Calculated properties

Q: What does r2SCAN+U give for YCrTiO₅ in Pbam?
A: The ⟨V_Bader⟩(Y) is 12.4 Å³, the ⟨V_Bader⟩(Cr) is 7.4 Å³, the ⟨V_Bader⟩(Ti) is 7.5 Å³ and the ⟨V_Bader⟩(O) is 12.7 Å³.

Q: What does r2SCAN give for YAuAl₃ in Pnma?
A: The ⟨V_Bader⟩(Y) is 17.0 Å³, the ⟨V_Bader⟩(Au) is 35.3 Å³ and the ⟨V_Bader⟩(Al) is 14.8 Å³.

Task: estimate the r2SCAN result for Zr₆IrC₄ in Cmcm.
Answer: ⟨V_Bader⟩(Zr) 13.0 Å³, ⟨V_Bader⟩(Ir) 28.3 Å³ and ⟨V_Bader⟩(C) 15.0 Å³

Q: What does r2SCAN+rVV10 give for KCdICl₂ in Cmcm?
A: The ⟨V_Bader⟩(K) is 21.3 Å³, the ⟨V_Bader⟩(Cd) is 18.2 Å³, the ⟨V_Bader⟩(I) is 45.9 Å³ and the ⟨V_Bader⟩(Cl) is 33.0 Å³.

Q: What does r2SCAN give for SrCa(CO₃)₂ in Pmc2₁?
A: The ⟨V_Bader⟩(Sr) is 16.0 Å³, the ⟨V_Bader⟩(Ca) is 11.9 Å³, the ⟨V_Bader⟩(C) is 3.4 Å³ and the ⟨V_Bader⟩(O) is 14.7 Å³.

Q: What does r2SCAN give for SrTiV₂O₈ in C2/m?
A: The ⟨V_Bader⟩(Sr) is 17.9 Å³, the ⟨V_Bader⟩(Ti) is 6.8 Å³, the ⟨V_Bader⟩(V) is 7.6 Å³ and the ⟨V_Bader⟩(O) is 16.4 Å³.

Task: estimate the r2SCAN result for Y₈GeP₃Se₄ in R3̄m.
Answer: ⟨V_Bader⟩(Y) 15.6 Å³, ⟨V_Bader⟩(Ge) 33.2 Å³, ⟨V_Bader⟩(P) 31.1 Å³ and ⟨V_Bader⟩(Se) 32.4 Å³

Task: estimate the r2SCAN result for ThCoSi3 in I4mm.
Answer: ⟨V_Bader⟩(Th) 20.4 Å³, ⟨V_Bader⟩(Co) 14.3 Å³ and ⟨V_Bader⟩(Si) 15.6 Å³

Q: What does r2SCAN+rVV10 give for C₁₀H₁₀N₄ in P1̄?
A: The ⟨V_Bader⟩(C) is 8.9 Å³, the ⟨V_Bader⟩(H) is 6.3 Å³ and the ⟨V_Bader⟩(N) is 15.0 Å³.

Q: What does r2SCAN give for TiSnO₄ in Cmmm?
A: The ⟨V_Bader⟩(Ti) is 7.0 Å³, the ⟨V_Bader⟩(Sn) is 9.7 Å³ and the ⟨V_Bader⟩(O) is 12.7 Å³.

Q: What does r2SCAN+rVV10 give for C₄H₁₄Cl₄HgN₂ in P2₁/c?
A: The ⟨V_Bader⟩(N) is 12.8 Å³, the ⟨V_Bader⟩(H) is 4.8 Å³, the ⟨V_Bader⟩(Hg) is 19.7 Å³, the ⟨V_Bader⟩(C) is 8.2 Å³ and the ⟨V_Bader⟩(Cl) is 30.7 Å³.

Task: estimate the r2SCAN+rVV10 result for C₅H₈N₄O in P2₁/c.
Answer: ⟨V_Bader⟩(C) 8.8 Å³, ⟨V_Bader⟩(H) 4.0 Å³, ⟨V_Bader⟩(O) 15.7 Å³ and ⟨V_Bader⟩(N) 18.4 Å³